Calculated properties

At the DFT-HSE06 level, Cl_i defect in amorphous In-Ga-Zn oxide, cation ratio In:Ga:Zn = 1:2:1 (EF = E_CBM, with respect to ½Cl₂, site geometry at charge -1: chloride ion, d(Cl–Zn) = 2.30 Å, d(Cl–In) = 2.94 Å) (remark: a learned potential made the glass; not checked against measurements; one site in one model) shows an E^f (q = -1) of 0.01 eV.